Compound  Symmetry  Theory  Remark  Result
Sr2Ca3P4  P2_1/c  HSE06 with spin–orbit coupling  -  intrinsic σ/τ along the most conductive axis at 900 K 0.0033 ×10¹⁸ per Ω m s; undoped electrical conductivity over relaxation time along the second principal axis at 900 K 0.0022 ×10¹⁸ per Ω m s; undoped electrical conductivity over relaxation time along the third principal axis at 900 K 0.00090 ×10¹⁸ per Ω m s
Cs2SnAs2  Ibam  r2SCAN with spin–orbit coupling  The undoped crystal's own electrons and holes change the coefficient by 10 μV/K or more up to 10¹⁸ per cm³ at 900 K, and the second set's often at heavier doping and lower temperature too. Those values hang on the gap, and on giving electrons and holes the same relaxation time. r2SCAN usually makes a gap too narrow. HSE06 gives these bands a gap of 1.68 eV  σaa/τ at zero doping and T = 900 K 0.0011 ×10¹⁸ per Ω m s; undoped electrical conductivity over relaxation time along the b axis at 900 K 0.0012 ×10¹⁸ per Ω m s; intrinsic electrical conductivity in the c direction divided by the relaxation time at 900 K 0.0064 ×10¹⁸ per Ω m s